Computed values

HSE06 predicts that the (Ga(Si)–Sn(Si)) defect complex in quartz (SiO₂) in P3₂21 (energetically preferred configuration in each charge state) (remark: the pair may not be bound; not checked against measurements) has a lowest diagonal component of the elastic dipole tensor in its principal axes, for charge state -1 and a Fermi level at the valence band edge (positive if it swells the crystal) of 0.4 eV, an intermediate principal component of the defect elastic dipole in charge state -1, Fermi energy at the valence-band maximum, positive for a defect that expands the host of 3.7 eV and an elastic dipole tensor, max. principal value (q = -1, EF at VBM, > 0 for expansion) of 8.9 eV.